Calculated properties

We ran HSE06 on r²SCAN geometries on a Zn atom (bonded to 4 O; 3.75 Å from the defect) at an O vacancy holding one H (charge -1; as H on metal; the missing O was bonded to 2 In and 1 Ga; nearest metals Ga at 1.8 Å, In at 2.2 Å, In at 2.5 Å, Ga at 3.2 Å and In at 3.5 Å) in amorphous InGaZnO4 of low density (5.24 g/cm³) (remark: such values missed their lab check; a learned potential made the glass; metals trap two of the electrons, and in HSE06 such forms are almost never as stable as charge +1; includes a lasting rearrangement of the glass) and found that its ⁶⁷Zn C_Q is 26.5 MHz.